{"compound": "TaMo₂Sb", "space_group": "P4/nmm", "method": "r2SCAN meta-GGA", "formation energy per atom [eV/atom]": 0.01}
{"compound": "Cu₃TaTe₄ (copper tantalum telluride)", "space_group": "P4̄3m", "method": "r2SCAN+rVV10", "formation energy per atom [eV/atom]": -0.29}
{"compound": "Ti₄Mo₂Tc₃", "space_group": "P3̄m1", "method": "r2SCAN meta-GGA", "formation energy per atom [eV/atom]": -0.44}
{"compound": "Pd₃AuNb₂Te₁₂", "space_group": "C2/m", "method": "r2SCAN+rVV10", "formation energy per atom [eV/atom]": -0.35}
{"compound": "L12 LuPt3", "space_group": "Pm-3m", "method": "r2SCAN meta-GGA", "formation energy per atom [eV/atom]": -1.12}
{"compound": "Li₂Mg₅Ga₄Te₁₂", "space_group": "Pc", "method": "r2SCAN meta-GGA", "formation energy per atom [eV/atom]": -0.80}
{"compound": "Ti₄Cd₂C₃", "space_group": "P3̄m1", "method": "r2SCAN meta-GGA", "formation energy per atom [eV/atom]": -0.76}
{"compound": "LaPtSi", "space_group": "I41md", "method": "r2SCAN meta-GGA", "formation energy per atom [eV/atom]": -1.25}
{"compound": "Zn2(N3)N", "space_group": "Pna21", "method": "r2SCAN meta-GGA", "formation energy per atom [eV/atom]": 0.19}
{"compound": "Sr₃Y₂Mo₃O₆N₆", "space_group": "Ia3̄", "method": "r2SCAN meta-GGA", "formation energy per atom [eV/atom]": -2.07}
{"compound": "NaSr3SiS3", "space_group": "P-1", "method": "r2SCAN meta-GGA", "formation energy per atom [eV/atom]": -1.83}
{"compound": "CsRbCa₂HfNb₂O₁₀", "space_group": "P2₁", "method": "r2SCAN meta-GGA", "formation energy per atom [eV/atom]": -3.07}
{"compound": "AgCu₂PSe₄", "space_group": "I4̄2m", "method": "r2SCAN meta-GGA", "formation energy per atom [eV/atom]": -0.19}
{"compound": "Hg3CdIn2O4(BO3)2", "space_group": "Pbam", "method": "r2SCAN meta-GGA", "formation energy per atom [eV/atom]": -1.50}
{"compound": "Li2SrGeO4", "space_group": "P3121", "method": "r2SCAN meta-GGA", "formation energy per atom [eV/atom]": -2.44}
{"compound": "YNiGe", "space_group": "P63/mmc", "method": "r2SCAN meta-GGA", "formation energy per atom [eV/atom]": -0.80}